Calculated properties

| Compound | Symmetry | Method | Theoretical band gap [eV] |
|---|---|---|---|
| C8H13N3O5 | P21 | hybrid DFT (HSE06) | 6.14 |